DFT results

Calculations on As_Si at the coincidence interface of tetragonal MoSi2(110) with elemental Ru(0001) (one impurity atom per 1.24 nm², near-coincidence match of 7:19 surface cells, in-plane rotation 4.2°, misfit accommodated by straining the ruthenium 1.6% and 1.3%) with r²SCAN (remark: not checked against measurements; an idealized interface, with no sites tried inside the Ru; the conductor would break within itself first) yield an E_seg,FS referenced to a substitutional solute in bulk MoSi2, solute on the Ru fracture surface, negative if attractive of -1.96 eV.
Calculations on substitutional Ru on an Si site at the coincidence interface between tetragonal MoSi2(110) and Si-terminated cubic 3C-SiC(111) (1 solute per 0.71 nm², 4:9 surface unit cell match, twist angle 0.1°, SiC strain -2% and -2.3%) with r²SCAN (remark: not checked against measurements; an idealized interface, with no sites tried inside the SiC; may not be fully relaxed; includes a transfer of charge that parted faces wouldn't have) yield an energy of segregation to the SiC free surface created by fracture, from a substitutional site in bulk MoSi2 (negative if exothermic) of -2.34 eV.